First-principles data

Crystal & Symmetry & Method & Result \\
\hline
GaAuS3 & #51 & a calculation of effective masses (r2SCAN on HSE06+D3's structure, without spin-orbit coupling) & direction-averaged hole mass 0.89 m₀; electron effective mass for density of states calculations 0.43 m₀; electron effective mass in the lightest direction 0.26 m₀; effective electron mass m_n* in the direction of largest mass 0.36 m₀; CB to CB+1 separation ΔE at the CBM k-point 0.88 eV; density of states effective mass of holes m_dh 1.27 m₀ \\
BaAg2Se2 & P63/mmc & r2SCAN+rVV10, averaged at 300 K & direction-averaged hole mass 0.35 m₀ \\
rock salt barium sulfide & - & r2SCAN, averaged at 300 K & direction-averaged hole mass 0.91 m₀ \\
CrSI & P42/mmc & r2SCAN+rVV10, averaged at 300 K & direction-averaged hole mass 1.15 m₀ \\
In2Zn4O7 & #194 & r2SCAN, averaged at 300 K & direction-averaged hole mass 3.68 m₀ \\
Li2PtH6 & Fm-3m & r2SCAN, averaged at 300 K & direction-averaged hole mass 0.69 m₀ \\
MgSc2Te2Br4 & C2/m & r2SCAN+rVV10, averaged at 300 K & direction-averaged hole mass 0.60 m₀ \\
HgCsCl3 & #154 & r2SCAN+rVV10, averaged at 300 K & direction-averaged hole mass 0.94 m₀ \\
AgAuCl4 & C2/c & r2SCAN, averaged at 300 K & direction-averaged hole mass 3.34 m₀ \\
double perovskite InBa2SbO6 & - & r2SCAN, averaged at 300 K & direction-averaged hole mass 2.07 m₀ \\
CuTlO & #63 & r2SCAN, averaged at 300 K & direction-averaged hole mass 1.498 m₀ \\
Cd2LaTlSe4 & #164 & r2SCAN+rVV10, averaged at 300 K & direction-averaged hole mass 0.79 m₀ \\